First-principles data

Within DFT-PBEsol, Sb2GaP2As (P3m1) is found to have a density of 4.536 g/cm³, a mean distance to the nearest neighbour of 2.507 Å, a lattice constant a of 3.846 Å, a lattice constant c of 12.86 Å and a mean distance from the Sb site to its 4 nearest neighbours of 2.814 Å. Within DFT-PBE, B20 nickel monosilicide (P2_13, #198) is found to have a density of 6.248 g/cm³, a mean distance to the nearest neighbour of 2.365 Å, a lattice constant a of 4.518 Å and a mean distance from the Ni site to its 13 nearest neighbours of 2.588 Å. Measurements on NiSi (Pnma) find a density of 5.92 g/cm³. rhombohedral Ge7S3Se4 (R3m, #160) (ordering with R3m symmetry, 14% of pairs unlike) was studied in DFT-PBEsol, where its density equals 5.249 g/cm³, its mean distance to the nearest neighbour equals 2.614 Å, its lattice constant a equals 3.852 Å and its lattice constant c equals 67.99 Å. hexagonal BaIr6Si4Ti (P6/mmm, #191) was studied in DFT-PBEsol, where its density equals 12.39 g/cm³, its mean distance to the nearest neighbour equals 2.535 Å, its lattice constant a equals 5.536 Å, its lattice constant c equals 7.323 Å and its mean distance from the Ti site to its 20 nearest neighbours equals 3.296 Å.